Simulation summary

ordered Zr0.5Ti0.5Si (Pmn2_1, orthorhombic) was studied in DFT (PBEsol), where its volume equals 16 Å³ per atom.
Within DFT-LDA, a free-standing 2D crystal of CdI2-type titanium ditelluride (5-layer slab) is found to have a cleavage energy of 0.5 J/m².
Within DFT (PBE), Cd_Sb (site 1 of 2) in a sheet of GST124 (1/8 substitution) is found to have a largest spin moment on one atom of 0.068 μB.
Within DFT (PBE), the (11-20) surface of Al4P3As (R3m) (3.9 Å film) is found to have an ionization energy of 5.9 eV.
sodium niobium oxide(11-20) surface (R3c, rhombohedral) (t_film = 8.1 Å) was studied in PBE0@PBE, where its electron affinity equals 3.3 eV.
As measured, LaC2 (I4/mmm) has a band gap of 0 eV (tI6 (CaC2 type), a metal, no gap). CaC2-type lanthanum dicarbide was studied in optB88-vdW, where its theoretical band gap equals 0.0 eV.
ordered Hf0.5Ti0.5MoC2 (C2/m, monoclinic) was studied in DFT (PBE), where its formation energy equals -0.5 eV per atom.
Neutral V_Rh in Pt2 Rh1 (P-3m1, trigonal) (+1.5% equibiaxial strain in (0001) ∥ cubic {111}, supercell size: 27 atoms, μ at the Rh-rich limit) was studied in DFT (PBE), where its formation energy equals 1.3 eV.